Compound, Space group, Method, Energy of mixing from RbTlI2 and KTlI2 in the R-3m structure [meV/atom]
Tl₃Rb₂KI₆, C2/m, TPSS, 0.779